| compound | space group | functional | cell volume per atom [Å³ per atom] |
|---|---|---|---|
| silver scandium telluride (AgScTe2) | I-42d | r²SCAN+rVV10 | 34 |
| actinium nickel carbide (AcNiC2) | Amm2 | r2SCAN meta-GGA | 15 |
| F8NaO4Rb4VW | Cm | r²SCAN+rVV10 | 16 |
| AsNi2O14Re2V | P-31c | r²SCAN+U+rVV10 | 12 |